When Hf(OEt)4 adsorbed on α-cristobalite SiO2(101) with 4.9 single silanols per nm² (coverage 0.61 per nm², intact) is calculated with r²SCAN+rVV10 (remark: at best metastable, as a reacted form is lower in r2SCAN+rVV10), the deformation energy of the surface is 0.25 eV, the deformation energy of the adsorbate is 0.48 eV, the interaction energy of the deformed adsorbate and surface is -2.27 eV and the nonlocal dispersion term of the adsorption energy is -0.63 eV.